PBEsol run on Bi4S3Te3, sheet finished: length of lattice vector a = 4.158 angstrom, cell length b = 7.182 angstrom, mean nearest-neighbour (NN) spacing = 2.894 angstrom, geometric thickness (center to center of the outermost atoms) = 7.272 angstrom, shortest S–X distance (X in the first shell) = 2.719 angstrom, longest S–neighbour distance in the first coordination sphere = 3.189 angstrom
PBE run on Sn3SiGe2 (#44), +2% biaxial strain parallel to (001) finished: energy relative to the unstrained structure = 5.579 meV/atom, average in-plane stress (tensile positive) = 1.470 GPa
HSE06 run on Zn4Cd3SnO8 (#8) finished: computed energy band gap = 1.4 eV
SevenNet-0 (machine-learned potential) run on AlGaO3 (#161) finished: cell volume per atom = 9 A^3/atom
GFN1-xTB (tight binding) run on Ga2AlP3 (P3m1) finished: lowest optical-branch frequency at the BZ center (negative for an imaginary mode) = 46.56 cm^-1
PBE+U run on Al2Co6Eu3 (#229) finished: computed band gap on the k-point mesh, which may exceed the true gap (0 if below 0.1 eV) = 0.00 eV
GW (G0W0 from PBE) run on rock-salt cesium chloride, -1% biaxial strain parallel to (001) finished: computed minimum direct energy gap = 7.660 eV; vs experimental value: unstrained CsCl (Pm-3m): band gap 8.1 eV
r2SCAN+rVV10 run on GaInNAs (#25) (remark: doubtful: it includes the strain energy of another functional's geometry) finished: enthalpy of formation = -0.1 eV per atom